r2SCAN meta-GGA run on Ba2Sc2O5 (P4/mmm) finished: formation energy = -3.39 eV per atom
r2SCAN meta-GGA run on Ti5C4H (C2/m) finished: formation energy = -0.95 eV per atom
r2SCAN meta-GGA run on ordered SnTe0.2S0.8 (Cmc2_1) finished: formation energy = -0.41 eV per atom
r²SCAN+rVV10 run on Ag5Cd4Ga9Te20 (R3) finished: formation energy = -0.32 eV per atom
r2SCAN meta-GGA run on Ta4C3SCl (R3m) finished: formation energy = -0.88 eV per atom
r²SCAN+D4 run on PtSiS (R3m) finished: formation energy = -0.63 eV per atom
r2SCAN meta-GGA run on MgBeGeB5 (Cmce) finished: formation energy = -0.07 eV per atom
HSE06 hybrid DFT run on K4ZnSeS2 (P-1) finished: formation energy = -1.14 eV per atom
r2SCAN meta-GGA run on MgTiF6 (R-3) finished: formation energy = -3.77 eV per atom
HSE06 hybrid DFT run on ordered Ta1.5Nb0.5O3 (P-1) finished: formation energy = -2.49 eV per atom
r2SCAN meta-GGA run on Sr6V5MoO18 (P-3m1) finished: formation energy = -2.98 eV per atom
r2SCAN meta-GGA run on SnMoO4 (I4_1/a) finished: formation energy = -1.84 eV per atom
r2SCAN meta-GGA run on PtSe (P42/mmc) finished: formation energy = -0.38 eV per atom
r2SCAN meta-GGA run on Sr4PbO5 (C2/m) finished: formation energy = -2.61 eV per atom
r2SCAN meta-GGA run on TlSnAs2 (R-3m) finished: formation energy = 0.02 eV per atom
HSE06 hybrid DFT run on Li2BeS2 (I-42d) finished: formation energy = -1.30 eV per atom
HSE06+D3 run on As2Se3 (C2/m) finished: formation energy = -0.12 eV per atom; vs measured: As2Se3 (phase not stated): formation enthalpy -102.6 kJ/mol
r2SCAN meta-GGA run on LiTiCoSi (F-43m) finished: formation energy = -0.59 eV per atom
r2SCAN meta-GGA run on ZnB4S7 (C2) finished: formation energy = -0.48 eV per atom
r²SCAN+rVV10 run on MgVS2 (R-3m) finished: formation energy = -1.45 eV per atom
HSE06 hybrid DFT run on Al2SiTe (I-42d) finished: formation energy = -0.22 eV per atom
r2SCAN meta-GGA run on BaLa4Ti4O15 (P-3c1) finished: formation energy = -3.59 eV per atom
r²SCANh run on orthorhombic ZnTa2O6 finished: formation energy = -2.81 eV per atom
r2SCAN meta-GGA run on EuPd3Se4 (Pm-3n) finished: formation energy = -0.88 eV per atom
r2SCAN meta-GGA run on LuBi3O6 (Ia-3) finished: formation energy = -1.83 eV per atom
r2SCAN meta-GGA run on AgSi2P3 (Cmc2_1) finished: formation energy = 0.09 eV per atom
r²SCAN+rVV10 run on Nb2SiTe4 (P-1) finished: formation energy = -0.57 eV per atom
r²SCAN+U run on NaFe2V3O8 (P4_32_12) finished: formation energy = -2.18 eV per atom
r²SCAN+rVV10 run on Nd(OH)2F (P2_1/m) finished: formation energy = -2.65 eV per atom
r²SCAN+rVV10 run on Sb2TeS2 (R3m) finished: formation energy = -0.21 eV per atom
DFT (PBEsol) run on KNaLiAs (R3m) finished: formation energy = -0.43 eV per atom
r²SCAN+U run on Cu2FeAlO4 (P2/c) finished: formation energy = -1.82 eV per atom